scission of surface-bound CCCCO into surface-bound CCC and CO on Ru(10-11) by optB88-vdW//rev-vdW-DF2 (remark: not checked against measurements) -> reaction energy (each species adsorbed separately) -0.76 eV
clean TiN(100) surface, reaction Ru(C6H6)(chd) → Ru(chd)* + C6H6* (Ru(C6H6)(chd) = (benzene)(1,3-cyclohexadiene)ruthenium) at a full inhibitor layer of acetylacetone (enol) (bound by Hacac → C5H7O2* + ½ H2; 3.4 per nm²), less one molecule per cell,, 1.78 nm² surface unit cell by optB88-vdW//r2SCAN+rVV10 (remark: not checked against measurements) -> reaction energy (from the separated reactants to the adsorbed products) 0.18 eV
the reaction PF* → F* + P* on Mo/N-terminated β-Mo2N(001) by optB88-vdW//rev-vdW-DF2 (remark: not checked against measurements) -> reaction energy (each species adsorbed separately) -1.24 eV
amorphous Si<sub>3</sub>N<sub>4</sub> with surface densities of 4.3 NH<sub>2</sub> and 4.3 NH per nm², reaction [C5HF6O2]* + MoCl5 → Cl* + [C5HF6O2]MoCl4 at a full inhibitor layer of hexafluoroacetylacetone (enol) (bound by Hhfac + NH2* → C5HO2F6* + NH3; 1.7 per nm²), less one molecule per cell,, 1.16 nm² surface unit cell by r2SCAN+rVV10 (remark: not checked against measurements; its edge-sharing tetrahedra may be unusually reactive; one patch of a glass that a learned potential made; other bonds change too; the slab has a lower form) -> reaction energy (from the separated reactants to the adsorbed products) -1.25 eV, reaction energy (from the separated reactants to the separated products) -0.23 eV
HCOOH* → CHOH* + O* on Cu(111) by RPBE//rev-vdW-DF2 (remark: not checked against measurements) -> reaction energy (each species adsorbed separately) 1.96 eV
the reaction CH3N(C)CH2CHNC* → CH3N(C)CH2CH* + CN* on Al/Co-terminated CoAl(110) by rev-vdW-DF2 (remark: not checked against measurements; the program warned about an electronic state) -> reaction energy (each species adsorbed separately) -0.22 eV
hydroxylated m-ZrO<sub>2</sub>(-111) with 4.5 × 10¹⁴ bridging OH/cm², reaction [C4H11O3P]* + Ru(tmm)(CO)3 → [C4H11O3P]Ru(tmm)(CO)2* + CO (Ru(tmm)(CO)3 = tricarbonyl(trimethylenemethane)ruthenium) at a full inhibitor layer of butylphosphonic acid (bound by BuPO3H2 + OH* → PC4H10O3* + H2O; 4.5 per nm²), 1.33 nm² surface unit cell by HSE06-D3(BJ)//r2SCAN+rVV10 (remark: not checked against measurements; the reference layer relaxed to a lower form) -> reaction energy (from the separated reactants to the adsorbed products) 1.49 eV
methylated amorphous SiO2 (a model of SiOCH), with 2.8 Si-CH3 and 1.4 OH per nm², reaction Ru(dmbd)(CO)3 → Ru(dmbd)(CO)2* + CO (Ru(dmbd)(CO)3 = tricarbonyl(2,3-dimethylbutadiene)ruthenium) at a full inhibitor layer of bis(dimethylamino)dimethylsilane (bound by SiMe2(NMe2)2 + H* → SiC4H12N* + C2H7N; 0.7 per nm²), 1.45 nm² cell by r2SCAN+rVV10 (remark: not checked against measurements; a spectator ligand has slipped on or left its metal; one patch of a glass that a learned potential made; the slab may have a lower form) -> reaction energy (from the separated reactants to the separated products) 2.30 eV
N(CH<sub>3</sub>)<sub>3</sub> loss from AlH(N(CH<sub>3</sub>)<sub>3</sub>)* to give AlH* + N(CH<sub>3</sub>)<sub>3</sub>* on molybdenum (110) by r2SCAN+rVV10//rev-vdW-DF2 (remark: this method puts whole depositions too far uphill) -> reaction energy (each species adsorbed separately) 0.53 eV
amorphous SiO2 with one OH group to six Si (modelled as Si36O75H6), reaction Si-OH + H2O → Si-OH + H2O of one molecule with one Si-OH bond, lowest found in a search over such bonds by rev-vdW-DF2 on r2SCAN+rVV10 geometries (remark: the same calculation in r2SCAN+rVV10 missed its lab check on reaction energies; the glass is a bond-switching model; an exchange, so it measures only a rearrangement of the glass) -> reaction energy (from the free gas and the empty glass, with the by-product removed to the gas, negative if favourable) -0.08 eV
AlFI* → AlF* + I* on Al/Rh-terminated RhAl(110) by rev-vdW-DF2 (remark: this method puts whole depositions too far uphill; a pose with a barely broken bond is lower) -> reaction energy (each species adsorbed separately) -0.63 eV
reaction Mo(N(CH3)2)2* → Mo(N(CH3)2)* + N(CH3)2* on Si-terminated Mo3Si(110) by RPBE//rev-vdW-DF2 (remark: this method puts whole depositions too far uphill) -> reaction energy (each species adsorbed separately) 0.28 eV
surface reaction CCHCHCHCC_ads → CHCHCHC_ads + C2_ads on tetragonal WSi<sub>2</sub>(112), Si termination by optB88-vdW//rev-vdW-DF2 (remark: not checked against measurements) -> reaction energy (each species adsorbed separately) 0.80 eV
clean W(110), reaction IiPr → C9H15N2* + H* (by C-H scission; IiPr = 1,3-diisopropylimidazol-2-ylidene), 1.13 nm² surface unit cell by rev-vdW-DF2//r2SCAN+rVV10 (remark: not checked against measurements) -> reaction energy (from the separated reactants to the adsorbed products) -3.93 eV
elementary step *C<sub>2</sub>H<sub>2</sub> → 2 *CH on Rh(111) in the presence of 3.0 preadsorbed CHC species per nm², 1.01 nm² surface supercell by r2SCAN+rVV10//rev-vdW-DF2 (remark: not checked against measurements; the slab's lower magnetic state isn't used) -> reaction energy (each species adsorbed separately) -0.31 eV
clean (110) surface of InAs, reaction Sb (adatom) + As (top layer) → Sb (top layer) + As (adatom) (an adatom's exchange into the top layer), surface cell area 1.57 nm² by rev-vdW-DF2//r2SCAN+rVV10 (remark: not checked against measurements) -> reaction energy 0.35 eV
CH<sub>3</sub>CH(CH<sub>3</sub>)NCHCHNC(CH)CH<sub>3</sub>* → CH<sub>3</sub>C(CH)NCHCHNC(CH<sub>3</sub>)CH<sub>3</sub>* + H* on Al/Ni-terminated NiAl(110) by RPBE//rev-vdW-DF2 (remark: not checked against measurements) -> reaction energy (each species adsorbed separately) 0.14 eV
clean Si(001)-2×1 whose outermost atomic layer is Ge, reaction P (second layer) + Ge (top layer) → P (top layer) + Ge (second layer) (direct exchange between the top two layers; the two bonded atoms swap places directly, with no adatom or vacancy to help), surface cell area 2.36 nm² by RPBE//r2SCAN+rVV10 (remark: not checked against measurements) -> reaction energy -0.02 eV
amorphous TiO2 with 4.1 OH per nm², carrying the product of O-H* + Ru(EtCp)2 → O-Ru(EtCp)* + EtCpH, reaction Ru(EtCp)* + H2 → RuH* + EtCpH, 1.46 nm² cell by rev-vdW-DF2//r2SCAN+rVV10 (remark: not checked against measurements; one patch of a glass that a learned potential made; other bonds change too) -> reaction energy (from the separated reactants to the adsorbed products) -0.15 eV, reaction energy (from the separated reactants to the separated products) 2.13 eV, desorption energy of the gaseous product 2.29 eV
hydroxylated wurtzite ZnO(0001), with 5.6 bridging OH per nm², reaction OH* + CF3COOH → O2CCF3* + H2O (surface group's replacement), 1.08 nm² cell by ωB97M-V//r2SCAN+rVV10 (remark: not checked against measurements; the polar slab has an unscreened field) -> reaction energy (from the separated reactants to the separated products, at the best site found) -1.40 eV
H<sub>2</sub>* + O* → OH* + H* on tetragonal MoSi<sub>2</sub> (112), Si-terminated surface by RPBE//rev-vdW-DF2 (remark: not checked against measurements) -> reaction energy (each species adsorbed separately) -1.12 eV
Sc(C<sub>2</sub>H<sub>5</sub>)Cl<sub>2</sub>* + H* → ScCl<sub>2</sub>* + C<sub>2</sub>H<sub>6</sub>* on Al<sub>3</sub>Sc(111) (Al/Sc termination) by rev-vdW-DF2 (remark: this method puts whole depositions too far uphill) -> reaction energy (each species adsorbed separately) -0.03 eV
surface reaction CH<sub>3</sub>CH<sub>2</sub>CH<sub>3</sub>(ads) → CH<sub>3</sub>CH<sub>2</sub>CH<sub>2</sub>(ads) + H(ads) on C49-TiSi<sub>2</sub>(021) with Si termination (lattice parameters a < c < b) by RPBE//rev-vdW-DF2 (remark: not checked against measurements) -> reaction energy (each species adsorbed separately) -0.12 eV
dissociation of adsorbed cyclo[C(CH<sub>2</sub>CH<sub>3</sub>)CH<sub>2</sub>CH<sub>2</sub>CH<sub>2</sub>CH] into cyclo[C(CH<sub>2</sub>CH<sub>3</sub>)CH<sub>2</sub>CH<sub>2</sub>CHCH]* and H* on Co(0001) by rev-vdW-DF2 (remark: not checked against measurements) -> reaction energy (each species adsorbed separately) -0.16 eV
Si(100)-(2×1):H with one H on each dimer atom, etch step F2(g) → F (on a further Si and a further Si) + F (on its neighbour Si), with the surface's Si-Si parted (the first reaction of F2 near the Si-Si back bond of (*Si)2(*SiH)SiF), surface unit cell of 1.18 nm² by ωB97M-V//r2SCAN+rVV10 (remark: not checked against measurements) -> reaction energy (from the separated reactants to the product) -5.77 eV
RhF<sub>6</sub>* + SiH<sub>3</sub>* → RhF<sub>5</sub>* + SiH<sub>3</sub>F* on Si-terminated RhSi(011) (MnP-type, b < a < c) by optB88-vdW//rev-vdW-DF2 (remark: this method puts whole depositions too far uphill) -> reaction energy (each species adsorbed separately) -1.77 eV
*CH<sub>3</sub>C(CH)C(CH<sub>2</sub>)CH<sub>2</sub> → *CH<sub>3</sub>C(C)C(CH<sub>2</sub>)CH<sub>2</sub> + *H on RuAl(100) (Al-terminated) by r2SCAN+rVV10//rev-vdW-DF2 (remark: not checked against measurements) -> reaction energy (each species adsorbed separately) 0.90 eV
dissociation of adsorbed AlH<sub>3</sub>Cl into AlH<sub>3</sub>* and Cl* on Al-terminated θ-CuAl<sub>2</sub>(001) by optB88-vdW//rev-vdW-DF2 (remark: this method puts whole depositions too far uphill) -> reaction energy (each species adsorbed separately) 0.07 eV
a-Al<sub>2</sub>O<sub>3</sub> with a surface OH coverage of 7.2 per nm², reaction O-H* + Mo(NMe2)4 → O-Mo(NMe2)3* + HNMe2 (Mo(NMe2)4 = tetrakis(dimethylamido)molybdenum) at a full inhibitor layer of bis(dimethylamino)dimethylsilane (bound by SiMe2(NMe2)2 + H* → SiC4H12N* + C2H7N; 1.8 per nm²), less one molecule per cell,, 1.11 nm² surface unit cell by optB88-vdW//r2SCAN+rVV10 (remark: not checked against measurements; one patch of a glass that a learned potential made; the slab has a lower form) -> reaction energy (from the separated reactants to the adsorbed products) -1.63 eV
the reaction SiH3Cl* → SiH3* + Cl* on Si-terminated CoSi2(111) precovered with 16.1 Si per nm², 1.12 nm² cell by r2SCAN+rVV10//rev-vdW-DF2 (remark: not checked against measurements) -> reaction energy (each species adsorbed separately) -1.15 eV
reaction IrCp(CO)2* + O* → IrCp(CO)* + CO2* on Ir(111) by optB88-vdW//rev-vdW-DF2 (remark: this method puts whole depositions too far uphill) -> reaction energy (each species adsorbed separately) 0.35 eV
surface step Al(C<sub>2</sub>H<sub>5</sub>)<sub>2</sub>* + TiCl<sub>4</sub>* → Al(C<sub>2</sub>H<sub>5</sub>)<sub>2</sub>Cl* + TiCl<sub>3</sub>* on the aluminum-terminated (110) face of Al<sub>3</sub>Ti by rev-vdW-DF2 (remark: this method puts whole depositions too far uphill) -> reaction energy (each species adsorbed separately) 0.39 eV